Relaxed structures from a DFT study of As on Al's site at the intrinsic stacking fault on (111) in AlN (F-43m)

They can include metastable forms, forms that only their symmetry keeps from distorting, and reference structures, such as a clean host or a free molecule. Many lattices were held, and may come from another functional. Learned potentials proposed many of the starting structures, and made any amorphous part.

A periodic cell with the fault and a point defect at one site (131 Al, 1 As and 132 N atoms), relaxed in r2SCAN:
264
Lattice="9.2651 -5.3492 0 0 10.6984 0 0 0 27.6933" pbc="T T T"
Al 4.634 -2.676 0.011
Al 7.722 -2.675 0.01
Al 0.003 -0.001 0.009
Al 3.09 -0.001 0.009
Al 6.178 -0.001 0.011
Al 1.546 2.673 0.009
Al 4.636 2.674 0.01
Al 7.724 2.673 0.011
Al 0.002 5.347 0.011
Al 3.091 5.347 0.011
Al 6.179 5.349 0.011
Al 1.546 8.021 0.01
N 4.634 -2.676 1.905
N 7.722 -2.675 1.905
N 0.003 -0.001 1.903
N 3.09 -0.001 1.903
N 6.178 0 1.905
N 1.546 2.673 1.903
N 4.636 2.674 1.905
N 7.724 2.674 1.905
N 0.002 5.347 1.905
N 3.091 5.347 1.905
N 6.18 5.349 1.905
N 1.546 8.021 1.905
Al 6.178 -3.566 2.525
Al 1.546 -0.894 2.521
Al 4.634 -0.892 2.523
Al 7.722 -0.892 2.525
Al 0.001 1.782 2.521
Al 3.091 1.782 2.521
Al 6.18 1.783 2.525
Al 1.546 4.455 2.523
Al 4.636 4.457 2.525
Al 7.724 4.457 2.523
Al 0.002 7.129 2.525
Al 3.09 7.129 2.525
N 6.176 -3.565 4.42
N 4.632 -0.891 4.417
N 7.72 -0.892 4.42
N 0 1.783 4.415
N 3.092 1.783 4.415
N 6.181 1.784 4.42
N 1.546 4.454 4.417
N 4.638 4.458 4.42
N 7.725 4.458 4.417
N 0.002 7.128 4.42
N 3.09 7.128 4.42
N 1.546 9.804 4.415
Al 7.721 -4.457 5.036
Al 6.174 -1.782 5.041
Al 1.546 0.89 5.029
Al 4.636 0.892 5.036
Al 7.723 0.89 5.045
Al -0.001 3.566 5.036
Al 3.093 3.566 5.036
Al 6.183 3.567 5.041
Al 1.546 6.235 5.041
Al 4.634 6.24 5.045
Al 0.002 8.911 5.036
Al 3.09 8.911 5.036
N 7.718 -4.455 6.93
N 6.17 -1.78 6.935
N 9.261 -1.783 6.93
N 1.545 0.89 6.923
N 4.637 0.894 6.93
N 7.722 0.89 6.943
N 3.094 3.566 6.93
N 6.186 3.57 6.935
N 1.545 6.23 6.935
N 4.634 6.239 6.942
N 0.003 8.909 6.93
N 3.088 8.909 6.93
Al 7.712 -2.67 7.547
Al 3.094 -0.004 7.534
Al 1.545 2.678 7.534
Al 4.643 2.679 7.547
Al 9.262 5.346 7.534
Al 1.545 8.011 7.547
Al 6.176 0.001 7.564
Al 7.725 2.673 7.564
Al 0 5.345 7.564
Al 3.091 5.345 7.564
Al 6.179 5.35 7.564
Al 4.631 8.023 7.564
N 7.709 -2.669 9.439
N 3.093 -0.004 9.426
N 1.544 2.678 9.426
N 4.645 2.68 9.439
N 9.261 5.345 9.426
N 1.544 8.008 9.439
N 6.174 0.001 9.462
N 7.725 2.674 9.462
N -0.001 5.344 9.462
N 3.089 5.344 9.462
N 6.18 5.35 9.462
N 4.629 8.023 9.462
Al 9.259 -3.564 10.003
Al 3.096 1.786 10.003
Al 1.545 9.797 10.003
Al 6.175 -3.565 10.086
Al 4.63 -0.892 10.084
Al 7.718 -0.893 10.086
Al 6.179 1.784 10.086
Al 1.544 4.453 10.084
Al 4.636 4.456 10.086
Al 7.724 4.458 10.084
Al 0.002 7.128 10.086
Al 3.087 7.128 10.086
N 9.242 -3.555 11.883
N 3.111 1.794 11.883
N 1.544 9.779 11.883
N 6.178 -3.564 11.983
N 4.624 -0.888 11.983
N 7.718 -0.898 11.983
N 6.174 1.786 11.983
N 1.544 4.446 11.983
N 4.635 4.452 11.983
N 7.729 4.461 11.983
N 0.005 7.13 11.983
N 3.083 7.13 11.983
Al 6.171 -1.782 12.627
Al 9.262 -1.772 12.626
As 1.544 0.89 12.629
Al 4.645 0.886 12.626
Al 7.721 0.89 12.62
Al 3.091 3.577 12.626
Al 6.181 3.567 12.627
Al 9.255 3.556 12.626
Al 1.544 6.233 12.626
Al 4.632 6.239 12.62
Al 7.708 6.235 12.626
Al 3.097 8.905 12.626
N 7.734 -4.448 14.502
N 6.165 -1.779 14.507
N 9.262 -1.803 14.502
N 4.617 0.901 14.502
N 7.72 0.89 14.497
N 3.09 3.546 14.502
N 6.186 3.57 14.507
N 1.543 6.227 14.507
N 4.631 6.239 14.497
N 0.016 8.921 14.502
N 3.07 8.921 14.502
Al 4.616 -0.884 15.143
Al 7.717 -0.893 15.136
Al 6.177 1.783 15.135
Al 1.543 4.438 15.144
Al 4.634 4.456 15.135
Al 7.736 4.465 15.144
Al 0 7.128 15.135
Al 3.086 7.128 15.135
Al 6.174 7.133 15.135
N 1.543 0.89 15.24
Al 9.238 -3.553 15.259
Al 3.113 1.796 15.258
Al 1.543 9.775 15.258
N 4.625 -0.89 17.027
N 7.711 -0.88 17.015
N 6.192 1.783 17.015
N 9.258 1.767 17.015
N 1.543 4.449 17.027
N 4.641 4.469 17.015
N 7.726 4.46 17.027
N 3.094 7.116 17.015
N 6.16 7.132 17.015
N 9.166 -3.511 17.123
N 3.185 1.838 17.122
N 1.543 9.692 17.122
Al 1.543 0.89 17.444
Al 6.175 -1.785 17.64
Al 7.72 0.89 17.644
Al 6.176 3.565 17.64
Al 1.543 6.239 17.639
Al 4.631 6.239 17.644
Al 9.246 -1.761 17.684
Al 4.661 0.894 17.683
Al 9.253 3.537 17.683
Al 3.105 3.588 17.683
Al 7.691 6.243 17.684
Al 3.099 8.887 17.683
N 6.183 -1.788 19.534
N 1.544 0.89 19.476
N 7.72 0.89 19.538
N 6.17 3.561 19.534
N 1.544 6.247 19.534
N 4.632 6.239 19.538
N 9.263 -1.766 19.564
N 4.649 0.882 19.564
N 3.089 3.583 19.564
N 9.249 3.554 19.564
N 7.703 6.231 19.564
N 3.103 8.903 19.564
Al 0.014 0.007 20.14
Al 3.073 0.007 20.14
Al 1.544 2.656 20.14
Al 4.642 -2.679 20.175
Al 7.725 -2.679 20.169
Al 6.184 -0.009 20.175
Al 4.628 2.671 20.169
Al 7.71 2.67 20.175
Al 6.169 5.34 20.175
Al 0.002 5.358 20.175
Al 3.085 5.358 20.175
Al 1.544 8.027 20.169
N 0.003 0 22.047
N 3.086 0 22.047
N 1.545 2.67 22.047
N 4.638 -2.678 22.065
N 7.721 -2.676 22.062
N 6.181 -0.005 22.065
N 4.633 2.673 22.062
N 7.716 2.671 22.065
N 6.173 5.345 22.065
N 0.001 5.353 22.065
N 3.088 5.353 22.065
N 1.544 8.022 22.062
Al 1.545 -0.889 22.673
Al 4.629 -0.891 22.675
Al 7.724 -0.894 22.684
Al 0.004 1.78 22.673
Al 3.085 1.78 22.673
Al 6.174 1.78 22.684
Al 1.544 4.452 22.674
Al 4.63 4.455 22.684
Al 7.725 4.458 22.675
Al 0 7.134 22.684
Al 3.089 7.134 22.684
Al 6.18 7.129 22.684
N 6.178 -3.568 24.576
N 1.545 -0.892 24.569
N 4.632 -0.892 24.57
N 7.723 -0.893 24.576
N 0.002 1.781 24.569
N 3.089 1.782 24.569
N 6.178 1.781 24.576
N 1.545 4.455 24.57
N 4.633 4.456 24.576
N 7.724 4.457 24.57
N 0.001 7.131 24.576
N 3.09 7.132 24.576
Al 7.724 -4.459 25.191
Al 3.089 -1.783 25.191
Al 6.177 -1.784 25.192
Al 1.545 0.89 25.189
Al 4.632 0.89 25.191
Al 7.722 0.89 25.194
Al 0.002 3.563 25.191
Al 3.089 3.563 25.191
Al 6.179 3.566 25.192
Al 1.545 6.238 25.192
Al 4.634 6.24 25.194
Al 0.002 8.915 25.191
N 7.724 -4.458 27.085
N 3.09 -1.784 27.085
N 6.177 -1.784 27.086
N 1.546 0.89 27.083
N 4.634 0.891 27.085
N 7.723 0.89 27.087
N 0.002 3.564 27.085
N 3.091 3.564 27.085
N 6.18 3.566 27.086
N 1.546 6.238 27.086
N 4.635 6.239 27.087
N 0.003 8.914 27.085

A periodic cell with the fault and a point defect at one site (131 Al, 1 As and 132 N atoms), relaxed in r2SCAN:
264
Lattice="9.2651 -5.3492 0 0 10.6984 0 0 0 27.6933" pbc="T T T"
Al 4.634 -2.676 0.019
Al 7.723 -2.676 0.019
Al 0.002 -0.001 0.019
Al 3.09 -0.001 0.019
Al 6.179 -0.001 0.019
Al 1.546 2.673 0.019
Al 4.634 2.674 0.019
Al 7.723 2.674 0.019
Al 0.002 5.348 0.019
Al 3.09 5.348 0.019
Al 6.179 5.348 0.019
Al 1.546 8.023 0.019
N 4.634 -2.675 1.913
N 7.723 -2.676 1.913
N 0.002 -0.001 1.913
N 3.09 -0.001 1.913
N 6.178 -0.001 1.913
N 1.546 2.674 1.913
N 4.634 2.674 1.914
N 7.722 2.674 1.913
N 0.002 5.349 1.913
N 3.09 5.349 1.913
N 6.178 5.348 1.913
N 1.546 8.024 1.914
Al 6.179 -3.567 2.542
Al 1.546 -0.892 2.544
Al 4.634 -0.892 2.542
Al 7.723 -0.892 2.542
Al 0.002 1.782 2.544
Al 3.089 1.782 2.544
Al 6.178 1.782 2.542
Al 1.546 4.457 2.542
Al 4.634 4.457 2.542
Al 7.722 4.457 2.542
Al 0.001 7.132 2.542
Al 3.09 7.132 2.542
N 6.179 -3.567 4.436
N 1.545 -0.891 4.438
N 4.634 -0.892 4.435
N 7.723 -0.892 4.436
N 0.002 1.782 4.438
N 3.088 1.782 4.438
N 6.177 1.782 4.436
N 1.545 4.457 4.436
N 4.633 4.457 4.436
N 7.722 4.457 4.436
N 0.001 7.132 4.436
N 3.09 7.132 4.436
Al 7.723 -4.459 5.065
Al 3.09 -1.783 5.065
Al 6.178 -1.784 5.063
Al 1.545 0.891 5.071
Al 4.633 0.891 5.065
Al 7.722 0.891 5.064
Al 0.002 3.565 5.065
Al 3.089 3.565 5.065
Al 6.178 3.565 5.063
Al 1.545 6.241 5.063
Al 4.634 6.24 5.064
Al 0.001 8.916 5.065
N 7.723 -4.458 6.958
N 3.089 -1.782 6.958
N 6.178 -1.784 6.956
N 1.545 0.891 6.969
N 4.632 0.891 6.958
N 7.722 0.891 6.957
N 0.002 3.565 6.958
N 3.089 3.565 6.958
N 6.178 3.566 6.956
N 1.545 6.241 6.956
N 4.634 6.24 6.957
N 0.002 8.916 6.958
Al 4.633 -2.674 7.584
Al 7.722 -2.675 7.586
Al 3.091 -0.002 7.594
Al 6.177 -0.001 7.584
Al 1.545 2.677 7.594
Al 4.633 2.674 7.586
Al 7.722 2.675 7.584
Al 0.002 5.348 7.584
Al 3.089 5.348 7.584
Al 6.179 5.348 7.584
Al 9.264 5.347 7.594
Al 1.545 8.024 7.586
N 4.633 -2.675 9.477
N 7.721 -2.674 9.477
N 3.1 -0.007 9.492
N 6.177 0 9.477
N 1.545 2.687 9.492
N 4.634 2.675 9.477
N 7.723 2.675 9.477
N 0.001 5.348 9.477
N 3.09 5.348 9.477
N 6.178 5.349 9.477
N 9.255 5.342 9.492
N 1.545 8.023 9.477
Al 6.176 -3.566 10.102
Al 1.545 -0.887 10.124
Al 4.64 -0.895 10.108
Al 7.721 -0.89 10.102
Al 0.005 1.78 10.124
Al 3.085 1.78 10.124
Al 6.18 1.783 10.102
Al 1.545 4.465 10.108
Al 4.635 4.459 10.102
Al 7.716 4.454 10.108
Al 0 7.13 10.102
Al 3.09 7.13 10.102
N 9.069 -3.453 12.043
N 4.634 -0.892 12.008
N 7.699 -0.865 11.995
N 9.255 1.75 11.995
N 6.212 1.789 11.995
N 3.288 1.898 12.043
N 1.545 4.458 12.008
N 4.657 4.484 11.995
N 7.721 4.457 12.008
N 3.101 7.099 11.995
N 6.144 7.139 11.995
N 1.545 9.577 12.043
As 1.545 0.891 12.249
Al 6.184 -1.787 12.625
Al 9.235 -1.717 12.647
Al 4.706 0.885 12.647
Al 7.722 0.891 12.627
Al 9.224 3.506 12.647
Al 3.121 3.632 12.647
Al 6.172 3.562 12.625
Al 1.545 6.248 12.625
Al 4.634 6.24 12.627
Al 7.65 6.234 12.647
Al 3.131 8.855 12.647
N 1.546 0.891 14.302
N 3.109 -1.794 14.519
N 6.185 -1.787 14.511
N 4.653 0.88 14.519
N 7.723 0.891 14.515
N 0.002 3.588 14.519
N 3.09 3.588 14.519
N 6.172 3.562 14.511
N 9.247 3.555 14.519
N 1.546 6.248 14.511
N 4.634 6.24 14.515
N 7.704 6.229 14.519
Al 6.172 -3.565 15.136
Al 9.259 -3.562 15.054
Al 4.644 -0.898 15.133
Al 7.718 -0.888 15.136
Al 3.097 1.787 15.054
Al 6.184 1.784 15.136
Al 1.546 4.469 15.133
Al 4.639 4.461 15.136
Al 7.712 4.451 15.133
Al 0 7.126 15.136
Al 3.092 7.126 15.136
Al 1.546 9.798 15.054
N 6.178 -3.565 17.016
N 1.546 -0.878 16.956
N 4.637 -0.894 17.012
N 7.721 -0.893 17.016
N 0.015 1.775 16.956
N 3.078 1.775 16.956
N 6.179 1.784 17.016
N 1.546 4.46 17.012
N 4.636 4.456 17.016
N 7.72 4.455 17.012
N 0.003 7.13 17.016
N 3.089 7.13 17.016
Al 7.73 -4.457 17.611
Al 3.086 -1.778 17.611
Al 6.178 -1.783 17.633
Al 1.546 0.891 17.605
Al 4.627 0.892 17.611
Al 7.723 0.891 17.633
Al 0.004 3.559 17.611
Al 3.088 3.559 17.611
Al 6.18 3.566 17.633
Al 1.546 6.239 17.633
Al 4.635 6.24 17.633
Al 0.007 8.92 17.611
N 7.728 -4.455 19.508
N 3.085 -1.782 19.508
N 6.176 -1.782 19.523
N 1.547 0.89 19.5
N 4.63 0.894 19.508
N 7.723 0.89 19.523
N 0.002 3.559 19.508
N 3.091 3.559 19.508
N 6.182 3.567 19.523
N 1.547 6.236 19.523
N 4.635 6.24 19.523
N 0.008 8.917 19.508
Al 4.63 -2.674 20.145
Al 7.722 -2.675 20.144
Al 0.004 0 20.138
Al 3.089 0 20.138
Al 6.175 0.002 20.145
Al 1.546 2.671 20.138
Al 4.636 2.674 20.144
Al 7.728 2.675 20.145
Al 0.002 5.343 20.145
Al 3.092 5.343 20.145
Al 6.183 5.351 20.145
Al 1.546 8.022 20.144
N 4.632 -2.675 22.039
N 7.723 -2.676 22.038
N 0.004 -0.001 22.033
N 3.09 -0.001 22.033
N 6.177 0.001 22.039
N 1.547 2.672 22.033
N 4.636 2.674 22.038
N 7.726 2.674 22.039
N 0.002 5.345 22.039
N 3.091 5.345 22.039
N 6.181 5.35 22.039
N 1.547 8.022 22.038
Al 6.178 -3.566 22.667
Al 1.547 -0.893 22.665
Al 4.633 -0.892 22.667
Al 7.722 -0.893 22.667
Al 0.002 1.782 22.665
Al 3.091 1.782 22.665
Al 6.18 1.783 22.667
Al 1.547 4.454 22.667
Al 4.637 4.457 22.667
Al 7.725 4.457 22.667
Al 0.003 7.129 22.667
Al 3.09 7.129 22.667
N 6.179 -3.567 24.561
N 1.547 -0.893 24.56
N 4.634 -0.892 24.561
N 7.723 -0.893 24.561
N 0.002 1.782 24.56
N 3.091 1.782 24.56
N 6.18 1.782 24.561
N 1.547 4.455 24.561
N 4.636 4.456 24.561
N 7.724 4.457 24.561
N 0.003 7.13 24.561
N 3.09 7.13 24.561
Al 7.723 -4.459 25.19
Al 3.09 -1.785 25.19
Al 6.178 -1.784 25.19
Al 1.547 0.89 25.189
Al 4.635 0.891 25.19
Al 7.723 0.89 25.19
Al 0.002 3.565 25.19
Al 3.091 3.565 25.19
Al 6.18 3.565 25.19
Al 1.547 6.239 25.19
Al 4.635 6.239 25.19
Al 0.003 8.914 25.19
N 7.723 -4.459 27.084
N 3.09 -1.784 27.084
N 6.179 -1.784 27.084
N 1.546 0.89 27.083
N 4.634 0.891 27.084
N 7.723 0.89 27.084
N 0.002 3.565 27.084
N 3.09 3.565 27.084
N 6.179 3.565 27.084
N 1.546 6.24 27.084
N 4.635 6.24 27.084
N 0.002 8.914 27.084

A periodic cell with the fault and a point defect at one site (131 Al, 1 As and 132 N atoms), relaxed in r2SCAN:
264
Lattice="9.2651 -5.3492 0 0 10.6984 0 0 0 27.6933" pbc="T T T"
Al 4.644 -2.671 0.022
Al 7.733 -2.672 0.024
Al 0.01 0.004 0.023
Al 3.099 0.005 0.024
Al 6.188 0.003 0.022
Al 1.555 2.679 0.024
Al 4.642 2.679 0.022
Al 7.73 2.679 0.021
Al 0.01 5.355 0.022
Al 3.098 5.355 0.021
Al 6.186 5.353 0.021
Al 1.554 8.031 0.024
N 4.638 -2.673 1.914
N 7.727 -2.674 1.916
N 0.005 0.001 1.916
N 3.094 0.002 1.916
N 6.183 0.001 1.914
N 1.55 2.676 1.916
N 4.638 2.676 1.915
N 7.726 2.676 1.914
N 0.005 5.351 1.914
N 3.094 5.351 1.914
N 6.181 5.35 1.914
N 1.549 8.026 1.916
Al 6.182 -3.565 2.54
Al 1.549 -0.89 2.542
Al 4.638 -0.89 2.54
Al 7.726 -0.89 2.54
Al 0.005 1.784 2.542
Al 3.093 1.785 2.541
Al 6.181 1.784 2.54
Al 1.549 4.459 2.54
Al 4.637 4.459 2.54
Al 7.725 4.459 2.54
Al 0.004 7.134 2.54
Al 3.093 7.134 2.54
N 6.177 -3.567 4.432
N 1.544 -0.892 4.433
N 4.633 -0.892 4.433
N 7.722 -0.893 4.432
N 0 1.781 4.433
N 3.088 1.782 4.433
N 6.177 1.782 4.433
N 1.545 4.456 4.432
N 4.633 4.457 4.433
N 7.721 4.456 4.433
N 0 7.131 4.432
N 3.089 7.132 4.432
Al 6.177 -1.784 5.057
Al 1.544 0.89 5.059
Al 4.632 0.89 5.058
Al 7.721 0.89 5.057
Al 0 3.564 5.058
Al 3.088 3.565 5.058
Al 6.176 3.564 5.059
Al 1.544 6.239 5.057
Al 4.632 6.24 5.057
Al 7.72 6.239 5.058
Al -0.001 8.914 5.058
Al 3.088 8.914 5.058
N 6.172 -1.786 6.949
N 9.261 -1.788 6.949
N 7.717 0.887 6.948
N 9.259 3.561 6.95
N 1.54 6.236 6.948
N 4.628 6.238 6.948
N 7.715 6.236 6.95
N 3.083 8.912 6.949
N 1.539 0.887 6.95
N 4.627 0.888 6.95
N 3.084 3.561 6.95
N 6.171 3.562 6.951
Al 7.715 -2.679 7.573
Al 3.083 -0.004 7.575
Al 6.172 -0.003 7.573
Al 9.261 -0.005 7.573
Al 1.539 2.67 7.575
Al 4.627 2.67 7.578
Al 7.715 2.669 7.575
Al 3.084 5.344 7.573
Al 6.17 5.345 7.575
Al 9.259 5.344 7.573
Al 1.538 8.019 7.573
Al 4.627 8.021 7.573
N 7.709 -2.681 9.464
N 3.078 -0.006 9.468
N 6.167 -0.003 9.463
N 9.258 -0.009 9.464
N 1.535 2.667 9.468
N 4.622 2.668 9.472
N 7.71 2.665 9.467
N 3.082 5.341 9.463
N 6.164 5.343 9.467
N 9.254 5.342 9.465
N 1.534 8.016 9.465
N 4.621 8.021 9.464
Al 9.253 -3.573 10.088
Al 4.626 -0.894 10.09
Al 7.709 -0.896 10.087
Al 3.078 1.776 10.097
Al 6.165 1.776 10.099
Al 9.255 1.772 10.09
Al 7.708 4.449 10.087
Al 1.539 4.452 10.09
Al 4.621 4.45 10.099
Al 3.079 7.123 10.087
Al 6.163 7.127 10.09
Al 1.533 9.799 10.088
N 9.247 -3.572 11.981
N 4.626 -0.894 11.981
N 7.702 -0.895 11.976
N 3.07 1.772 11.993
N 6.157 1.773 11.995
N 9.249 1.768 11.981
N 4.615 4.444 11.995
N 7.701 4.445 11.976
N 1.54 4.452 11.98
N 3.076 7.117 11.977
N 6.155 7.126 11.981
N 1.531 9.793 11.982
Al 6.165 -1.792 12.613
Al 9.251 -1.776 12.588
Al 1.522 0.879 12.605
Al 4.612 0.883 12.625
Al 7.703 0.883 12.618
Al 3.071 3.552 12.625
Al 6.16 3.556 12.619
Al 9.244 3.551 12.597
Al 1.532 6.234 12.614
Al 4.617 6.229 12.617
Al 7.697 6.229 12.595
Al 3.087 8.899 12.589
N 6.168 -1.795 14.5
N 9.251 -1.755 14.454
N 1.499 0.866 14.492
N 4.593 0.883 14.522
N 7.693 0.889 14.502
N 3.062 3.536 14.521
N 9.238 3.547 14.472
N 6.157 3.555 14.504
N 1.53 6.238 14.5
N 4.616 6.218 14.502
N 7.689 6.226 14.469
N 3.105 8.889 14.457
Al 9.216 -3.538 15.045
Al 1.544 9.753 15.047
Al 4.621 -0.91 15.116
Al 7.706 -0.894 15.12
Al 3.024 1.746 15.125
Al 6.148 1.775 15.124
Al 9.245 1.776 15.119
Al 4.611 4.436 15.124
Al 1.522 4.456 15.115
Al 7.709 4.451 15.102
Al 3.079 7.12 15.12
Al 6.16 7.118 15.119
N 9.095 -3.387 16.874
N 1.615 9.58 16.882
N 4.633 -0.91 17.004
N 7.682 -0.85 17.007
N 6.122 1.783 17.012
N 9.237 1.77 17.007
N 4.605 4.41 17.012
N 1.528 4.467 17.004
N 7.724 4.459 16.992
N 3.103 7.079 17.007
N 6.149 7.114 17.007
N 2.953 1.704 17.064
Al 7.715 -4.447 17.612
Al 6.178 -1.794 17.622
Al 9.229 -1.713 17.62
Al 4.602 0.853 17.648
Al 7.687 0.91 17.629
Al 3.039 3.557 17.648
Al 6.172 3.564 17.624
Al 1.535 6.246 17.622
Al 4.631 6.202 17.629
Al 3.134 8.849 17.622
Al 0.005 8.905 17.614
As 1.319 0.76 17.738
N 7.753 -4.442 19.517
N 3.116 -1.774 19.524
N 6.199 -1.778 19.52
N 4.663 0.894 19.531
N 7.737 0.909 19.524
N 0.023 3.583 19.523
N 3.106 3.588 19.531
N 6.197 3.577 19.519
N 4.656 6.243 19.524
N 1.56 6.256 19.52
N 0.031 8.934 19.517
N 1.65 0.948 19.76
Al 7.744 2.692 20.149
Al 6.205 5.359 20.149
Al 4.661 -2.673 20.154
Al 7.746 -2.664 20.152
Al 0.03 0.016 20.171
Al 3.161 -0.006 20.217
Al 6.207 0.004 20.154
Al 1.576 2.736 20.216
Al 4.651 2.684 20.151
Al 0.017 5.37 20.153
Al 3.108 5.37 20.154
Al 1.567 8.037 20.152
N 4.658 -2.67 22.048
N 7.744 -2.667 22.047
N 6.201 0.005 22.049
N 4.648 2.682 22.044
N 7.738 2.687 22.044
N 0.019 5.366 22.048
N 3.106 5.366 22.049
N 6.197 5.356 22.044
N 1.564 8.037 22.047
N 0.016 0.008 22.067
N 3.131 -0.008 22.098
N 1.56 2.712 22.097
Al 6.201 -3.562 22.675
Al 1.566 -0.883 22.689
Al 4.669 -0.894 22.698
Al 7.745 -0.884 22.677
Al 0.02 1.795 22.688
Al 3.105 1.791 22.686
Al 6.194 1.791 22.672
Al 1.561 4.487 22.697
Al 4.649 4.467 22.672
Al 7.738 4.466 22.682
Al 0.017 7.148 22.674
Al 3.109 7.147 22.677
N 6.194 -3.562 24.568
N 1.559 -0.885 24.58
N 4.657 -0.89 24.585
N 7.74 -0.886 24.57
N 0.014 1.79 24.58
N 3.105 1.791 24.579
N 6.191 1.789 24.566
N 1.56 4.476 24.584
N 4.646 4.465 24.566
N 7.733 4.463 24.573
N 0.014 7.143 24.568
N 3.104 7.143 24.57
Al 7.736 -4.453 25.199
Al 3.105 -1.775 25.201
Al 6.198 -1.781 25.202
Al 1.559 0.899 25.202
Al 4.649 0.897 25.199
Al 7.736 0.898 25.194
Al 0.017 3.574 25.201
Al 3.102 3.575 25.199
Al 6.188 3.571 25.195
Al 4.647 6.248 25.194
Al 1.559 6.256 25.201
Al 0.013 8.923 25.199
N 7.731 -4.454 27.091
N 3.1 -1.778 27.092
N 6.191 -1.781 27.092
N 1.555 0.896 27.094
N 4.644 0.896 27.091
N 7.731 0.896 27.087
N 0.011 3.571 27.092
N 3.099 3.572 27.091
N 6.186 3.57 27.088
N 1.554 6.249 27.092
N 4.643 6.245 27.087
N 0.009 8.92 27.091
